YCo$_2$GeB in I4mm; r²SCAN; number of electrons in occupied 4d states per Y atom 2.1; DOS-weighted average of E − E$_F$ over occupied Y 4d states -3.09 eV; number of electrons in occupied 3d states per Co atom 7.9; DOS-weighted average of E − E$_F$ over occupied Co 3d states -2.01 eV; number of electrons in occupied 4s states per Ge atom 1.3; DOS-weighted average of E − E$_F$ over occupied Ge 4s states -9.42 eV
potassium nickel scandium sulfide (KNiScS$_3$) in P2$_1$/m; r²SCAN; theoretical energy gap 0.11 eV
strontium cobalt ruthenium phosphide (SrCoRuP$_2$) in I-4m2; r²SCAN; N_4d(E$_F$) of Sr in states/(eV·Sr atom) 0.33; N_3d(E$_F$) of Co in states/(eV·Co atom) 0.39; N_4d(E$_F$) of Ru in states/(eV·Ru atom) 0.33; N_3p(E$_F$) of P in states/(eV·P atom) 0.20
CaPdBi in F-43m; r²SCAN+rVV10; number of electrons in occupied 4d states per Pd atom 9.5; DOS-weighted average of E − E$_F$ over occupied Pd 4d states -2.68 eV; number of electrons in occupied 6s states per Bi atom 1.8; DOS-weighted average of E − E$_F$ over occupied Bi 6s states -10.70 eV; number of electrons in occupied 6p states per Bi atom 4.0; DOS-weighted average of E − E$_F$ over occupied Bi 6p states -2.17 eV